crystal	symmetry	system	theory	remark	result
orthorhombic TiVNb₂O₈	C222, #21	-	PBE	doubtful: it includes the strain energy of another functional's geometry	E_f -2.63 eV per atom
hexagonal TaC	P6₃mc, #186	neutral C self-interstitial, 36-atom supercell, Ta-rich conditions	PET-MAD-S 1.6 (machine-learned potential)	-	ΔEf 2.30 eV
orthorhombic TaRe (100) surface	Cmmm, #65	slab thickness = 11.0 Å	LDA	-	⟨dNN⟩ 2.630 Å; film thickness t from the outermost nuclear positions 9.364 Å; minimum interatomic distance 2.550 Å
monoclinic Sc₃AlInN₅	Cm, #8	neutral vacant Sc site (site 3 of 3), 30-atom simulation cell	r2SCAN	doubtful: the moment doesn't fit the electron count, so bands are partly filled on this k-mesh	total spin magnetic moment of the cell 2.25 μB; largest on-site spin moment 0.316 μB
orthorhombic Co₂Ni₃ (001) surface	Immm, #71	slab thickness = 6.1 Å	LDA	-	N(E) within ~0.2 eV of EF 1.255 states/eV per atom; degree of spin polarisation around EF -75.29 %; largest on-site spin moment 1.844 μB
Sn2Ge3SiN8	Cm	neutral N vacancy (site 6 of 6), 28-atom cell, from the pure elements	optB88-vdW	doubtful: it includes the strain energy of another functional's geometry	ΔEf 1.90 eV
trigonal Li₂SnN₂ (101̄1) surface	P3̄m1, #164	slab thickness = 7.6 Å	PBEsol	-	calculated bandgap energy 1.20 eV
cuprite-type Ag₂O (111) surface	-	slab thickness = 11.1 Å	LDA	-	EA 5.27 eV
LiBr	-	slab cut parallel to the (001) plane, around 14 angstroms thick, outermost lithium swapped out for silver	PBEsol	-	EA 3.92 eV
Ga2SeS	Cm	sheet, 1 layer	PBE0@PBE	-	calculated bandgap energy 3.76 eV
monoclinic IrPd₂NiGe₂ (010) surface	P2₁/m, #11	slab thickness = 3.8 Å	r2SCAN	-	surface energy γ 1.61 J/m^2
orthorhombic Al₃InN₄	Cmmm, #65	-	SevenNet-l3i5 (machine-learned potential)	-	atomic volume 9.7 Å^3/atom
NaBH8O7	P-1	neutral H vacancy (site 2 of 8), 34-atom cell	PBE+D3(BJ)	-	average outward movement of the atoms coordinating the defect site -0.273 Å; max. displacement of host atoms 0.565 Å
D03 Fe₃Al (110) surface	-	slab thickness = 6.1 Å	PBE	-	N(E) within ~0.2 eV of EF 0.985 states/eV per atom; degree of spin polarisation around EF -45.70 %; largest on-site spin moment 2.432 μB
monoclinic NiCu₅ (100) surface	C2/m, #12	slab thickness = 6.1 Å	PBEsol	-	N(E) within ~0.2 eV of EF 0.458 states/eV per atom
orthorhombic AuCuSn₂ (010) surface	Imm2, #44	slab thickness = 5.2 Å	PBE+D3(BJ)	-	N(E) within ~0.2 eV of EF 0.619 states/eV per atom